{"compound": "a free-standing (10-10) film of 6 cation layers cut from wurtzite (P63mc) AlN", "system": "3×2 cell, bare", "method": "r²SCAN+rVV10", "remark": "not checked against measurements", "polar displacement in the film's middle as a share of the bulk's (along the bulk's direction) [%]": 100, "polar displacement of the cations relative to the anions in the film's middle (in-plane magnitude) [Å]": 0.590, "polar displacement of the cations relative to the anions in the film's middle (out-of-plane magnitude) [Å]": 0.000}
{"compound": "CF3COOH/O-terminated TiN(111), the O filling every site of the would-be next N layer", "system": "coverage 1.08 per nm², intact", "method": "r²SCAN+rVV10", "remark": "not checked against measurements; an idealized termination; at best metastable, as a reacted form is lower in r2SCAN+rVV10", "adsorption energy (negative if bound) [eV]": -0.45}
{"compound": "Hf in place of one Rh atom 4.0 Å below the Rh(110) surface", "method": "rev-vdW-DF2", "remark": "this method missed its lab check on pure metals", "substitution energy (Hf taken from solid Hf, Rh returned to solid Rh) [eV]": -2.64, "segregation energy (from the like site 5.2 Å deep, negative if this site is favored) [eV]": -0.14}
{"compound": "gas-phase electron-impact dissociative ionization CBr3I + e⁻ → I⁺ + CBr3 + 2e⁻", "method": "CCSD(T)//ωB97X-D3(BJ)", "thermochemical threshold energy at 0 K [eV]": 11.90}
{"compound": "amorphous LaAlO3", "system": "reaction La-O + HF → La-F + H-O of one molecule with one La-O bond, at one 2.79 Å bond picked for a low transition state, with the attacked La bonded to 6 O, and the leaving O to 4 La at angles of 87°, 127° and 130° to the bond, in the product", "method": "r²SCAN+rVV10", "remark": "a learned potential made the glass; other bonds change too; the molecule falls apart with no barrier; the attacked bond doesn't fully break", "Bader charge of the attacked La [e]": 2.13, "Bader charge of the leaving O [e]": -1.39, "Bader charge of the molecule's F [e]": -0.86, "Bader charge of the transferred H [e]": 0.66}
{"compound": "SiO2/Si(001) stack (structure 3)", "system": "O atom (bonded to 2 Si at 1.62 Å with an angle of 152°; 2.0 Å from the defect's centre; 0.1 Å into the amorphous SiO2 from the interface) at a Si dangling bond (backed by two Si and one O) with added F (charge 0; 0.2 Å into the Si from the interface) in a stack", "method": "r²SCAN ΔSCF on HSE06 geometries", "remark": "atoms' shifts narrowly missed their lab check; one small model of the interface", "core-level O 1s binding-energy shift (relative to the same atom without the defect) [eV]": 0.21}
{"compound": "H at the coincidence interface of Rh(111) with bcc Ta(110)", "system": "one solute atom per 0.75 nm², matched at 6:5 surface cells, rotated by 19.5°, Ta strained by -0.4% and -2.4%", "method": "RPBE", "remark": "the same calculation in r2SCAN missed its lab check; an idealized interface, with no sites tried inside the Ta; the conductor would break within itself first", "Rice-Wang change in the work of separation per solute atom (negative if embrittling) (solute on the Rh fracture surface) [eV]": -0.64}
{"compound": "amorphous InGaO_x (In/Ga = 3/1)", "system": "In atom (neighbours O at 2.05, 2.10, 2.11, 2.11 and 2.22 Å; nearest metal In at 3.16 Å; 4.99 Å from the defect) at an O vacancy (charge +1; the missing O was bonded to 2 In and 2 Ga; nearest metals Ga at 1.8 Å, Ga at 2.2 Å, In at 2.5 Å, In at 2.6 Å and In at 3.6 Å)", "method": "r2SCAN", "remark": "not checked against measurements; a learned potential made the glass; it may ionize in a larger cell; this method's Ga and In couplings were 30 to 70% too small in two measured radicals; the isotropic part lacks core polarization; this form is never the stable one in HSE06", "isotropic ¹¹⁵In hyperfine coupling [MHz]": 215, "principal ¹¹⁵In hyperfine value (smallest in size) [MHz]": 212, "principal ¹¹⁵In hyperfine value (middle in size) [MHz]": 212, "principal ¹¹⁵In hyperfine value (largest in size) [MHz]": 222}